the gas-phase ligand exchange TaH(CH3)2Cl2 + SiH4 → TaH2(CH3)Cl2 + SiH3CH3 by ωB97X-D3(BJ) → Ta-H distance (new bond in the first product) 1.75 Å, Ta-H Mayer bond order (new bond in the first product) 0.99, Hirshfeld charge on the Ta in the first product 0.59 e, Si-C distance (new bond in the second product) 1.87 Å, Si-C Mayer bond order (new bond in the second product) 1.10, Hirshfeld charge on the Si in the second product 0.31 e